Calculated properties

## MnGeS2 (space group C2/m), -1% biaxial strain in the (001) plane
LDA+U results
net magnetic moment μ: 0.0 μB per atom